{"formula": "a-HfO₂ with a surface OH coverage of 6.7 per nm²", "case": "reaction MoCp2H2 → MoH(C5H5)2* + H* (MoCp2H2 = bis(cyclopentadienyl)dihydridomolybdenum), 1.19 nm² supercell, gas pressure 10 Pa", "xc": "transition-state theory on rev-vdW-DF2//r2SCAN+rVV10", "remark": "this method missed its lab check on sticking probabilities; from a constrained structure, not a true saddle; one patch of a glass that a learned potential made; the product can fall back, so it assumes a further step that takes 1 s; with estimated vibrations", "common logarithm of the net per-site reaction rate in s⁻¹ at 150 °C, competition from other reactions ignored": -19.8, "common logarithm of the net per-site reaction rate in s⁻¹ at 250 °C, competition from other reactions ignored": -18.7, "common logarithm of the net per-site reaction rate in s⁻¹ at 350 °C, competition from other reactions ignored": -18.0, "common logarithm of the net per-site reaction rate in s⁻¹ at 450 °C, competition from other reactions ignored": -17.5}
{"formula": "Ru(0001) (clean surface)", "case": "reaction Ru(tmm)(CO)3 → Ru(tmm)(CO)2* + CO* (Ru(tmm)(CO)3 = tricarbonyl(trimethylenemethane)ruthenium) at a full inhibitor layer of 1-hexene (bound by BuCHCH2 → C6H11* + ½ H2; 4.4 per nm²), less one molecule per cell,, A = 1.57 nm² per cell", "xc": "rev-vdW-DF2//r2SCAN+rVV10", "remark": "not checked against measurements; other bonds change too; the inhibitors move aside, over an unknown barrier", "reaction energy with the products still adsorbed, referenced to the separated reactants [eV]": -1.48}
{"formula": "Cu(111) (clean surface)", "case": "reaction Al(iBu)3 → C12H26Al* + H* (by C-H scission; Al(iBu)3 = triisobutylaluminium) at a full inhibitor layer of aniline (bound by aniline → C6H6N* + ½ H2; 5.4 per nm²), 1.48 nm² supercell, gas pressure 10 Pa", "xc": "transition-state theory on optB88-vdW//r2SCAN+rVV10", "remark": "not checked against measurements; a surface atom is drawn up, over an unknown barrier; an unconfirmed saddle; other bonds change too; with estimated vibrations", "log10(k_rev/s⁻¹) at 250 °C": 6.1}
{"formula": "W(110) (clean surface)", "case": "HfCl4 adsorbed on a full inhibitor layer of butanethiol (bound by BuSH → C4H9S* + ½ H2; 6.1 per nm²), A = 1.48 nm² per cell", "xc": "transition-state theory on optB88-vdW//r2SCAN+rVV10", "remark": "not checked against measurements; with estimated vibrations", "lg(k_des/s⁻¹), molecular desorption, T = 150 °C": 12.7}